amorphous Al2O3 with 7.2 F per nm², reaction Hf(NEtMe)4 → Hf(NEtMe)3* + NEtMe* (Hf(NEtMe)4 = tetrakis(ethylmethylamido)hafnium), 2.22 nm² cell; ωB97M-V//r2SCAN+rVV10 (remark: r2SCAN+rVV10 missed its lab check on barriers; one patch of a glass that a learned potential made; the slab has a lower form); transition-state energy relative to the separated reactants -2.46 eV